Calculated properties

According to DFT (r2SCAN), the Σ9 (221)[1-10] symmetric tilt grain boundary in CsCl-type NiAl (remark: not checked against measurements; a lower structure may exist) has a GBE of 1.198 J/m^2 and an interfacial excess volume per unit area of 0.50 Å. At the RPBE level, the [11-2] symmetric tilt GB Σ25(534) of body-centred cubic Mo (remark: the same calculation in r2SCAN missed its lab check) shows a grain boundary formation energy of 1.726 J/m^2. According to DFT (r2SCAN), the Σ41 (540)[001] symmetric tilt grain boundary in fcc Al (remark: this method missed its lab check) has a GBE of 0.469 J/m^2 and an interfacial excess volume per unit area of 0.29 Å. According to DFT (r2SCAN), the (41-53) twin boundary in WC-type MoP (remark: not checked against measurements) has a GBE of 1.928 J/m^2 and an interfacial excess volume per unit area of 0.31 Å.